DFT results

* Cr6O11 (chromium oxide) (P-1, No. 2), transition: Curie: HSE06 fit to orders, Monte Carlo Curie temperature TC from exchange parameters fitted to HSE06 energies of magnetic configurations 199 K